compound, space group, case, method, atomic volume [Å^3/atom]
ordered ZrSe₁.₅Te₀.₅, Cm, ε_biax = -1% in the (100) plane, r²SCAN+D3(BJ), 26.7